Simulation summary

Q: What does transition-state theory on rev-vdW-DF2//r2SCAN+rVV10 give for the reaction O-H* + Mo(PhEt)2 → O-Mo(PhEt)(PhEt·H)* (Mo(PhEt)2 = bis(ethylbenzene)molybdenum) on SiO$_2$ (amorphous, dried, strained exposed Si, 1.4 free OH/nm²) (at a gas pressure of 10 Pa, in a 1.45 nm² simulation cell) (remark: this method missed its lab check on sticking probabilities; a lower path may exist; one patch of a glass that a learned potential made; the slab has a lower form; with estimated vibrations)?
A: The log10 of the rate constant from the adsorbed state in s⁻¹ at 250 °C is -1.1.

Task: estimate the transition-state theory on rev-vdW-DF2//r2SCAN+rVV10 result for the reaction Ru(tmm)(CO)3 → Ru(tmm)(CO)2* + CO* (Ru(tmm)(CO)3 = tricarbonyl(trimethylenemethane)ruthenium) at a full inhibitor layer of 1,2,4-triazole (bound by triazole → C2H2N3* + ½ H2; 5.4 per nm²), less one molecule per cell, on clean Cu(111) (at a gas pressure of 10 Pa, in a 1.48 nm² simulation cell) (remark: not checked against measurements; a spectator ligand has slipped on or left its metal; from a constrained structure, not a true saddle; the inhibitors move aside, over an unknown barrier; with estimated vibrations).
Answer: log10 of the rate constant from the adsorbed state in s⁻¹ at 250 °C -4.9

Task: estimate the transition-state theory on rev-vdW-DF2//r2SCAN+rVV10 result for the reaction O-H* + Hf(NMe2)4 → O-Hf(NMe2)3* + HNMe2 (Hf(NMe2)4 = tetrakis(dimethylamido)hafnium) at a full inhibitor layer of octylphosphonic acid (bound by OctPO3H2 + OH* → PC8H17O3* + H* + H2O; 5.0 per nm²) on amorphous HfO$_2$ with 6.7 OH per 100 Å² of surface (at a gas pressure of 10 Pa, in a 1.19 nm² simulation cell) (remark: not checked against measurements; from a constrained structure, not a true saddle; one patch of a glass that a learned potential made; the reference layer relaxed to a lower form; with estimated vibrations).
Answer: log10 of the rate constant from the adsorbed state in s⁻¹ at 250 °C -146.6

Task: estimate the transition-state theory on rev-vdW-DF2//r2SCAN+rVV10 result for the reaction Ta(NtBu)(NMe2)3 → Ta(NtBu)(NMe2)2* + NMe2* (Ta(NtBu)(NMe2)3 = (tert-butylimido)tris(dimethylamido)tantalum) at a full inhibitor layer of aniline (bound by aniline → C6H6N* + ½ H2; 2.7 per nm²) on clean W(110) (at a gas pressure of 10 Pa, in a 1.48 nm² simulation cell) (remark: not checked against measurements; the inhibitors move aside, over an unknown barrier; with estimated vibrations).
Answer: log10 of the rate constant from the adsorbed state in s⁻¹ at 250 °C -5.5

Q: What does transition-state theory on optB88-vdW//r2SCAN+rVV10 give for the reaction CCTBA → Co2(CO)6* + C6H10* (CCTBA = dicobalt hexacarbonyl tert-butylacetylene) at a full inhibitor layer of aniline (bound by aniline → C6H6N* + ½ H2; 4.5 per nm²) on clean (100) surface of TiN (at a gas pressure of 10 Pa, in a 1.78 nm² simulation cell) (remark: not checked against measurements; a surface atom is drawn up, over an unknown barrier; from a constrained structure, not a true saddle; its electronic state is in doubt; the inhibitors move aside, over an unknown barrier; with estimated vibrations)?
A: The log10 of the rate constant from the adsorbed state in s⁻¹ at 250 °C is -38.9.

Q: What does transition-state theory on optB88-vdW//r2SCAN+rVV10 give for the reaction Ru(acac)3 → Ru(acac)2* + acac* (Ru(acac)3 = tris(acetylacetonato)ruthenium) at a full inhibitor layer of aniline (bound by aniline → C6H6N* + ½ H2; 1.9 per nm²) on clean Ru(0001) (at a gas pressure of 10 Pa, in a 1.57 nm² simulation cell) (remark: not checked against measurements; an unconfirmed saddle; its electronic state is in doubt; with estimated vibrations)?
A: The log10 of the rate constant from the adsorbed state in s⁻¹ at 250 °C is -3.9.

Q: What does transition-state theory on HSE06-D3(BJ)//r2SCAN+rVV10 give for the reaction O-H* + MoF6 → O-MoF5* + HF at a full inhibitor layer of butylphosphonic acid (bound by BuPO3H2 + OH* → PC4H10O3* + H2O; 5.4 per nm²) on amorphous Al$_2$O$_3$ with 7.2 OH per 100 Å² of surface (at a gas pressure of 10 Pa, in a 1.11 nm² simulation cell) (remark: not checked against measurements; from a constrained structure, not a true saddle; one patch of a glass that a learned potential made; the reference layer relaxed to a lower form; the slab has a lower form; with estimated vibrations)?
A: The log10 of the rate constant from the adsorbed state in s⁻¹ at 400 °C is -29.6.